First-principles data

Formula  Symmetry  System  Theory  Remark  Result
stumpflite (PtSb)  -  (10-10) face, 3.7-Å-thick slab  PBE  -  average nearest-neighbor distance ⟨dNN⟩ 2.721 Å; film thickness (nucleus to nucleus) 2.020 Å; closest atom–atom distance 2.721 Å
GaIn5Se6  -  2D sheet  LDA  doubtful  ionisation energy 5.9 eV
HgS3Sb  P-1, #2  -  LDA  without LO-TO splitting  highest phonon wavenumber at q = 0 (without LO–TO splitting) 364 1/cm
ZrTiCS  R3m  (11-20) surface, 8.4 Å film  PBE  -  work function φ 3.4 eV
Cl2CsI  R-3m, #166  (10-10) face, 7.2-Å-thick slab  HSE06@PBE  -  theoretical electronic band gap 3.3 eV
Be3SSe3Te2Zn3  P31m, #157  -  PBEsol  -  enthalpy of formation -0.6 eV atom⁻¹
N2TaV  P-6m2, #187  -  PBEsol  doubtful: the average over energy may be far from the value at the Fermi level itself, and can even change the other way  near-Fermi-level density of states (DOS, window half-width ≈ 0.4 eV) 0.161 states/eV per atom
fluorite-type Al2Cu  -  Ag substitutional on Cu, 1 out of 8  WC  doubtful: it includes the strain energy of another functional's geometry  substitution energy E_sub 0.5 eV